Calculated properties

Formula; Symmetry; Method; Mean interband ε2 from 800 to 2500 nm
orthorhombic LiCuZn6; Pmm2; r²SCAN; 29